crystal & case & theory & remark & result \\
\hline
gas-phase reaction Ga(nPr)3 → GaH(nPr)2 + propene & - & PBE0-D3(BJ) & the same calculation in ωB97M-V missed its lab check & ΔH‡ (298 K), one step 130.7 kJ/mol; molar entropy of activation for one step at 298 K and 1 bar 2 J/(mol K) \\
gas-phase reaction TaCl4(NHiPr) → TaCl4(NH2) + propene & - & ωB97M-V//PBE0-D3(BJ) & not checked against measurements & ΔH‡ (298 K), one step 225.5 kJ/mol; Δ‡G (one step, 298 K, 1 bar) 222 kJ/mol; Δ‡G (one step, 500 K, 1 bar) 219 kJ/mol; Δ‡G (one step, 700 K, 1 bar) 216 kJ/mol \\
gas-phase formation of SiCl$_{3}$OCHO and H$_{2}$ from SiHCl$_{3}$ and HCOOH by protonolysis & - & PW6B95-D3(BJ)//ωB97X-D3(BJ) & the same calculation in ωB97M-V missed its lab check on activation energies & activation enthalpy at 298 K relative to the separated reactants on the singlet surface 95.2 kJ/mol \\
the gas-phase reaction MoOF4 + SiH(OSiH3)3 → MoH(O)F3 + SiF(OSiH3)3 & second reactant: a molecular model of a hydride; surface modeled: silica & ωB97M-V//ωB97X-D3(BJ) (ωB97X-V for some structures) & not checked against measurements; part of the path wasn't followed, so the barrier may be higher & activation enthalpy at 298 K relative to the separated reactants on the singlet surface 57.7 kJ/mol \\
gas-phase reaction GeH4 + HF → GeH3F + H2 & - & ωB97M(2)//PBE0-D3(BJ) & not checked against measurements; a structure keeps a stray imaginary mode; the barrier from the reactants' complex may be much higher & Δ‡H (one step, 298 K, from separated reactants) 166.7 kJ/mol \\
gas-phase reaction SiCl3N(C(CH3)(NCH3))(CH3) → CH3NC(CH3)NCH2 + SiHCl3 & - & r2SCAN+rVV10//PBE0-D3(BJ) & the same calculation in ωB97M-V missed its lab check on main-group barriers & enthalpy of activation at 298 K for a single step 233.7 kJ/mol \\
gas-phase conversion of WOF$_{4}$ to WO(SiH$_{3}$)F$_{3}$ via silylation by SiH$_{4}$ with release of HF & - & CCSD(T)//ωB97X-D3(BJ) (ωB97X-V for some structures) & not checked against measurements; its basis overbinds saddles with such heavy atoms, so the barrier is probably too low & activation enthalpy at 298 K relative to the separated reactants on the singlet surface 191.0 kJ/mol \\
the gas-phase reaction SnMe3Et → SnHMe3 + C2H4 & - & CCSD(T)//PBE0-D3(BJ) & not checked against measurements & ΔH‡ (298 K), one step 333.1 kJ/mol \\
gas-phase reaction AlH(CH3)I → Al(CH3) + HI & - & optB88-vdW//PBE0-D3(BJ) & the same calculation in ωB97M-V missed its lab check on main-group barriers; the saddle lies below the separated products & enthalpy of activation at 298 K for a single step 211.4 kJ/mol \\
the gas-phase abstraction Ru(PhEt)(chd) + OH → Ru(cyclo[C(CH2CH2)CHCHCHCHCH])(chd) + H2O & PhEt: ethylbenzene, chd: 1,3-cyclohexadiene & PBE0-D3(BJ)//ωB97X-D3(BJ) & the same calculation in ωB97M-V missed its lab check on activation energies & enthalpy of activation at 298 K (doublet pathway, from separated reactants) -20.9 kJ/mol \\
gas-phase reaction AlEt3 + NH3 → AlEt2(NH2) + C2H6 & - & ωB97M-V//PBE0-D3(BJ) & not checked against measurements; the barrier from the reactants' complex may be much higher & Δ‡H (one step, 298 K, from separated reactants) 12.4 kJ/mol; single-step activation free energy from separated reactants at 298 K and 1 bar 58 kJ/mol; single-step activation free energy from separated reactants at 500 K and 1 bar 89 kJ/mol; single-step activation free energy from separated reactants at 700 K and 1 bar 119 kJ/mol \\
gas-phase reaction WHBr3 → WBr2 + HBr & - & ωB97M(2)//PBE0-D3(BJ) & not checked against measurements; the products need a change of spin & ΔH‡ (298 K), one step 311.7 kJ/mol \\
gas-phase protolysis Ir(acac)(CO)2 + HI → IrI(CO)2 + Hacac & Hacac: acetylacetone (enol), acac: acetylacetonate & PW6B95-D3(BJ)//ωB97X-D3(BJ) & the same calculation in ωB97M-V missed its lab check on activation energies; the saddle lies below the separated products & activation enthalpy at 298 K relative to the separated reactants on the singlet surface 55.3 kJ/mol \\
the gas-phase reaction Sc(nPr)3 → ScH(nPr)2 + propene & - & PBE0-D3(BJ) & not checked against measurements; the saddle lies below the separated products & ΔH‡ (298 K), one step 75.4 kJ/mol; molar entropy of activation for one step at 298 K and 1 bar 5 J/(mol K) \\
gas-phase formation of GeH$_{3}$Cl and H$_{2}$ from GeH$_{4}$ and HCl by protonolysis & - & PW6B95-D3(BJ)//ωB97X-D3(BJ) & the same calculation in ωB97M-V missed its lab check on activation energies & activation enthalpy at 298 K relative to the separated reactants on the singlet surface 160.7 kJ/mol \\
gas-phase reaction SnMe3(OtBu) → SnMe3(OH) + Me2C=CH2 & - & CCSD(T)//PBE0-D3(BJ) & not checked against measurements & ΔH‡ (298 K), one step 252.3 kJ/mol \\
oxidative addition Ni(CO)$_{3}$(g) + Si$_{2}$H$_{6}$(g) → Ni(SiH$_{3}$)$_{2}$(CO)$_{3}$(g) & - & PBE0-D3(BJ)//ωB97X-D3(BJ) & the same calculation in ωB97M-V missed its lab check on activation energies & activation enthalpy at 298 K relative to the separated reactants on the singlet surface 6.2 kJ/mol \\
vapor-phase abstraction reaction of MoOCl$_{3}$ with hydrogen atoms producing MoOCl$_{2}$ and HCl & - & CCSD(T)//ωB97X-D3(BJ) & the same calculation in ωB97M-V missed its lab check on activation energies; its basis overbinds saddles with such heavy atoms, so the barrier is probably too low & transition-state enthalpy relative to the separated reactants at 298 K for the triplet pathway 22.3 kJ/mol \\
the gas-phase reaction SnH3(SH) → SnH2 + H2S & - & r2SCAN-D4//PBE0-D3(BJ) & not checked against measurements & ΔH‡ (298 K), one step 161.0 kJ/mol \\
gas-phase reaction HfI4 + Si(CH3)(OSiH3)3 → Hf(CH3)I3 + SiI(OSiH3)3 & second reactant: a molecular model of a methyl; surface modeled: a low-k organosilicate & ωB97M-V//ωB97X-D3(BJ) & not checked against measurements; another of the model's groups binds in the highest saddle, which may lie too low & activation enthalpy at 298 K relative to the separated reactants on the singlet surface 126.0 kJ/mol \\
gas-phase reaction Be(NEtMe)2 → BeH(NEtMe) + MeN=CHMe & - & ωB97M(2)//PBE0-D3(BJ) & not checked against measurements; the saddle lies below the separated products & ΔH‡ (298 K), one step 158.9 kJ/mol \\
gas-phase reaction of Ta((CH$_{3}$)$_{3}$CN)(N(CH$_{3}$)$_{2}$)3 with NH$_{3}$ to form the addition product Ta((CH$_{3}$)$_{3}$CNH)(N(CH$_{3}$)$_{2}$)3(NH$_{2}$) & - & r2SCAN-D4//ωB97X-D3(BJ) & not checked against measurements & activation enthalpy at 298 K relative to the separated reactants on the singlet surface 41.4 kJ/mol \\
the gas-phase reaction Sn(tBu)(NMe2)3 + HF → Sn(tBu)F(NMe2)2 + HNMe2 & - & r2SCAN-D4//PBE0-D3(BJ) & not checked against measurements; the reactants first form a complex; the barrier from the reactants' complex may be much higher & Δ‡H (one step, 298 K, from separated reactants) -75.6 kJ/mol \\
gas-phase reaction Zn(OMe)2 + NH3 → Zn(NH2)(OMe) + MeOH & - & PBE0-D3(BJ) & not checked against measurements; the saddle lies below the separated products; the reactants first form a complex; the barrier from the reactants' complex may be much higher & Δ‡H (one step, 298 K, from separated reactants) -17.4 kJ/mol; S(TS) − ΣS(separated reactants) at 298 K and 1 bar, one step -144 J/(mol K) \\